{"compound": "metal-to-metal interface of fcc Cu(111) with an interfacial Si dose of 7.5 × 10¹⁴ at/cm²", "system": "bottom to top, close-packed rows parallel, leads twinned", "method": "r2SCAN meta-GGA", "remark": "an idealized interface; a lower structure may exist", "Bader net charge per nm² of interface, Si [e/nm²]": 0.6}